Ca14Zn4Al12O35 (space group F23) by HSE06 hybrid DFT -> calculated smallest direct gap 0.60 eV, calculated band gap in the presence of spin-orbit coupling 0.40 eV
Cu2GaCl6 (space group P-1) by HSE06 hybrid DFT -> calculated smallest direct gap 1.38 eV
CsLiBa2I6 (space group R3) by r2SCAN+rVV10 -> calculated smallest direct gap 4.49 eV, calculated band gap in the presence of spin-orbit coupling 4.21 eV
BaMnS2 (space group P4/nmm) by r2SCAN+rVV10 -> calculated smallest direct gap 1.28 eV
NaPbInCl6 (space group P-31c) by r2SCAN+rVV10 -> calculated smallest direct gap 3.65 eV, calculated band gap in the presence of spin-orbit coupling 3.20 eV
CsRb2NpCl8 (space group P2/m) by HSE06 hybrid DFT -> calculated smallest direct gap 0.19 eV
Lu2MnO2Se2 (space group P-4m2) by r2SCAN meta-GGA -> calculated smallest direct gap 2.49 eV
Na2PbO3 (space group C2/m) by HSE06 hybrid DFT -> calculated smallest direct gap 2.68 eV, calculated band gap in the presence of spin-orbit coupling 2.59 eV, calculated Eg^dir (with SOC) 2.68 eV
InCl (space group Cmcm) by HSE06 hybrid DFT -> calculated smallest direct gap 1.57 eV, calculated band gap in the presence of spin-orbit coupling 1.42 eV
Sr3SbO6 (space group R-3) by HSE06 hybrid DFT -> calculated smallest direct gap 0.66 eV
Ba2TiSe4 (space group P21/m) by HSE06 hybrid DFT -> calculated smallest direct gap 2.73 eV, calculated band gap in the presence of spin-orbit coupling 2.68 eV
C14H10Li2O6 (space group P21/c) by HSE06 hybrid DFT -> calculated smallest direct gap 1.90 eV, calculated band gap in the presence of spin-orbit coupling 1.79 eV
Ge3Cl5F (space group Cm) by HSE06 hybrid DFT -> calculated smallest direct gap 3.96 eV, calculated band gap in the presence of spin-orbit coupling 3.82 eV
Na2Sb2(C2O4)F6 (space group C2/c) by HSE06 hybrid DFT -> calculated smallest direct gap 4.73 eV, calculated band gap in the presence of spin-orbit coupling 4.63 eV, calculated Eg^dir (with SOC) 4.73 eV
LuCr4Am3O12 (space group Pm) by HSE06 hybrid DFT -> calculated smallest direct gap 3.12 eV
RbKBa2Br6 (space group R3) by HSE06 hybrid DFT -> calculated smallest direct gap 5.73 eV, calculated band gap in the presence of spin-orbit coupling 5.57 eV, calculated Eg^dir (with SOC) 5.57 eV